DFT results

MACE-MPA-0 (machine-learned potential) predicts that willemite-II Si3N4 (-1.5% biaxial strain in the (111) plane) has an elastic strain energy of 8.564 meV atom⁻¹ and a mean in-plane stress σ∥ (positive = tensile) of -9.560 GPa.